First-principles data

With r2SCAN+rVV10, we obtain for BaSrCa2Sb2O (I4mm) (at 600 K) a median group speed of heat-carrying modes in the direction of best heat conduction of 2.0 km s⁻¹ and a median τ of heat-carrying phonons along the κ_max direction of 6.3 ps.